1. Na2UTe2O10 (space group C2/m): r2SCAN electron density-of-states effective mass 29 m_0, effective density of states in the conduction band at 300 K 3.9e+21 per cm³, CB1–CB2 separation 0.00 eV, hole effective mass 12 m_0, hole DOS effective mass 17 m_0, hole effective density of states (Nv) at 300 K 1.8e+21 per cm³
2. La₂SnSe₄ (space group No. 12): r2SCAN+rVV10 electron density-of-states effective mass 1.3 m_0, effective density of states in the conduction band at 300 K 3.8e+19 per cm³, CB1–CB2 separation 0.53 eV, hole effective mass 0.72 m_0, hole DOS effective mass 1.3 m_0, hole effective density of states (Nv) at 300 K 3.6e+19 per cm³
3. CaRu(PO₄)₂ (space group No. 12): r2SCAN electron density-of-states effective mass 14 m_0, effective density of states in the conduction band at 300 K 1.4e+21 per cm³, energy offset of the next same-spin conduction band 0.04 eV, hole effective mass 9.0 m_0, hole DOS effective mass 8.0 m_0, hole effective density of states (Nv) at 300 K 5.7e+20 per cm³
4. ScVRh₂Sb₂ (space group No. 31): r2SCAN electron density-of-states effective mass 2.4 m_0, effective density of states in the conduction band at 300 K 9.2e+19 per cm³, CB1–CB2 separation 0.00 eV, hole effective mass 1.0 m_0, hole DOS effective mass 2.2 m_0, hole effective density of states (Nv) at 300 K 8e+19 per cm³
5. RbNaZn2Sb2 (space group P-3m1): r2SCAN+rVV10 electron density-of-states effective mass 0.35 m_0, effective density of states in the conduction band at 300 K 5.2e+18 per cm³, CB1–CB2 separation 0.11 eV, hole effective mass 0.36 m_0, hole DOS effective mass 0.90 m_0, hole effective density of states (Nv) at 300 K 2.2e+19 per cm³
6. CH₂N₄O (space group No. 92): r2SCAN+rVV10 electron density-of-states effective mass 15 m_0, effective density of states in the conduction band at 300 K 1.4e+21 per cm³, CB1–CB2 separation 0.00 eV, hole effective mass 14 m_0, hole DOS effective mass 18 m_0, hole effective density of states (Nv) at 300 K 1.8e+21 per cm³
7. diplutonium trioxide (space group No. 206): r2SCAN electron density-of-states effective mass 2.1 m_0, effective density of states in the conduction band at 300 K 7.5e+19 per cm³, energy offset of the next same-spin conduction band 0.05 eV, energy separation to the opposite-spin conduction band minimum 0.15 eV, hole effective mass 39 m_0, hole DOS effective mass 16 m_0
8. Cs₂SiH₄F₂ (space group No. 12): r2SCAN electron density-of-states effective mass 1.1 m_0, effective density of states in the conduction band at 300 K 3.1e+19 per cm³, CB1–CB2 separation 0.60 eV, hole effective mass 1.9 m_0, hole DOS effective mass 2.4 m_0, hole effective density of states (Nv) at 300 K 9.6e+19 per cm³
9. Rb₅IO₆ (space group No. 12): r2SCAN electron density-of-states effective mass 0.47 m_0, effective density of states in the conduction band at 300 K 8.1e+18 per cm³, CB1–CB2 separation 2.99 eV, hole effective mass 9.4 m_0, hole DOS effective mass 18 m_0, hole effective density of states (Nv) at 300 K 1.9e+21 per cm³
10. K4CeY3Te8 (space group R-3m): r2SCAN+rVV10 electron density-of-states effective mass 2.0 m_0, effective density of states in the conduction band at 300 K 7.3e+19 per cm³, energy offset of the next same-spin conduction band 0.00 eV, energy separation to the opposite-spin conduction band minimum 0.04 eV, hole DOS effective mass 16 m_0, hole effective density of states (Nv) at 300 K 1.6e+21 per cm³
11. C₁₇H₁₇NO₃ (space group No. 11): r2SCAN+rVV10 electron density-of-states effective mass 9.2 m_0, effective density of states in the conduction band at 300 K 7e+20 per cm³, CB1–CB2 separation 0.00 eV, hole effective mass 3.3 m_0, hole DOS effective mass 3.9 m_0, hole effective density of states (Nv) at 300 K 2e+20 per cm³
12. C₁₆H₁₅NO₄S (space group No. 2): r2SCAN+rVV10 electron density-of-states effective mass 4.8 m_0, effective density of states in the conduction band at 300 K 2.6e+20 per cm³, CB1–CB2 separation 0.09 eV, hole effective mass 13 m_0, hole DOS effective mass 9.3 m_0, hole effective density of states (Nv) at 300 K 7.1e+20 per cm³
13. SrGa2UBr8 (space group P2/m): r2SCAN+U electron density-of-states effective mass 9.4 m_0, effective density of states in the conduction band at 300 K 7.3e+20 per cm³, energy offset of the next same-spin conduction band 0.12 eV, energy separation to the opposite-spin conduction band minimum 0.98 eV, hole effective mass 2.9 m_0, hole DOS effective mass 3.1 m_0
14. C₆H₆O₇ (space group No. 19): r2SCAN+rVV10 electron density-of-states effective mass 9.1 m_0, effective density of states in the conduction band at 300 K 6.9e+20 per cm³, CB1–CB2 separation 0.00 eV, hole effective mass 14 m_0, hole DOS effective mass 13 m_0, hole effective density of states (Nv) at 300 K 1.1e+21 per cm³
15. Na₃BaSr₂Bi₃ (space group No. 38): r2SCAN+rVV10 electron density-of-states effective mass 0.099 m_0, effective density of states in the conduction band at 300 K 7.8e+17 per cm³, CB1–CB2 separation 0.31 eV, hole effective mass 0.44 m_0, hole DOS effective mass 0.60 m_0, hole effective density of states (Nv) at 300 K 1.2e+19 per cm³
16. Ba₃Fe₂O₅Br₂ (space group No. 199): r2SCAN+U electron density-of-states effective mass 23 m_0, effective density of states in the conduction band at 300 K 2.8e+21 per cm³, energy offset of the next same-spin conduction band 0.00 eV, hole effective mass 11 m_0, hole DOS effective mass 11 m_0, hole effective density of states (Nv) at 300 K 9.6e+20 per cm³
17. bismuth orthoborate (space group No. 14): r2SCAN electron density-of-states effective mass 2.8 m_0, effective density of states in the conduction band at 300 K 1.1e+20 per cm³, CB1–CB2 separation 0.00 eV, hole effective mass 1.2 m_0, hole DOS effective mass 1.2 m_0, hole effective density of states (Nv) at 300 K 3.5e+19 per cm³
18. Na2AsTe2 (space group P212121): r2SCAN+rVV10 electron density-of-states effective mass 3.0 m_0, effective density of states in the conduction band at 300 K 1.3e+20 per cm³, CB1–CB2 separation 0.00 eV, hole effective mass 2.4 m_0, hole DOS effective mass 3.5 m_0, hole effective density of states (Nv) at 300 K 1.6e+20 per cm³
19. Rb2TlTaSe4 (space group I-42m): r2SCAN+rVV10 electron density-of-states effective mass 1.1 m_0, effective density of states in the conduction band at 300 K 2.9e+19 per cm³, CB1–CB2 separation 0.50 eV, hole effective mass 1.2 m_0, hole DOS effective mass 5.8 m_0, hole effective density of states (Nv) at 300 K 3.5e+20 per cm³
20. BaSr₂MnSe₄ (space group No. 63): r2SCAN+rVV10 electron density-of-states effective mass 0.72 m_0, effective density of states in the conduction band at 300 K 1.5e+19 per cm³, energy offset of the next same-spin conduction band 0.11 eV, hole effective mass 1.6 m_0, hole DOS effective mass 2.8 m_0, hole effective density of states (Nv) at 300 K 1.2e+20 per cm³
21. BaHfN₂ (space group No. 122): r2SCAN electron density-of-states effective mass 4.4 m_0, effective density of states in the conduction band at 300 K 2.3e+20 per cm³, CB1–CB2 separation 0.02 eV, hole effective mass 0.88 m_0, hole DOS effective mass 1.4 m_0, hole effective density of states (Nv) at 300 K 4.4e+19 per cm³
22. KBiMgF₆ (space group No. 163): r2SCAN electron density-of-states effective mass 1.4 m_0, effective density of states in the conduction band at 300 K 4.3e+19 per cm³, CB1–CB2 separation 0.23 eV, hole effective mass 11 m_0, hole DOS effective mass 23 m_0, hole effective density of states (Nv) at 300 K 2.7e+21 per cm³
23. Sr₇Sn(BO₃)₆ (space group No. 148): r2SCAN electron density-of-states effective mass 0.65 m_0, effective density of states in the conduction band at 300 K 1.3e+19 per cm³, CB1–CB2 separation 1.77 eV, hole effective mass 17 m_0, hole DOS effective mass 20 m_0, hole effective density of states (Nv) at 300 K 2.2e+21 per cm³
24. tetragonal Ba₂CoSi₂O₇: r2SCAN+U electron density-of-states effective mass 2.3 m_0, effective density of states in the conduction band at 300 K 8.8e+19 per cm³, energy offset of the next same-spin conduction band 0.00 eV, hole effective mass 15 m_0, hole DOS effective mass 12 m_0, hole effective density of states (Nv) at 300 K 1e+21 per cm³